First-principles data

crystal; case; theory; remark; energy of adsorption, negative when adsorption is favorable [eV]
C2H2 adsorption on Si(100)-2×1 with a single H on each atom of every dimer; non-dissociative adsorption, θ = 0.85 nm⁻²; rev-vdW-DF2//r²SCAN+rVV10; "not checked against measurements; at best metastable, as a reacted form is lower in r2SCAN+rVV10"; -0.14